Simulation summary

MnTiO2Br2 [Pmm2] (+2% biaxial strain in the (001) plane, other dimensions held) was studied in rev-vdW-DF2, where its largest local magnetic moment (spin contribution) equals 4.308 μ_B, its E(ε) − E(0) equals 7.702 meV atom⁻¹ and its mean in-plane stress σ∥ (positive = tensile) equals 3.348 GPa.

MnS₂ [Pnnm] was studied in HSE, where its largest local magnetic moment (spin contribution) equals 1.300 μ_B. In experiments on MnS2 (Pa-3), the ordered moment is 5 μB (for Mn, 4.2 K).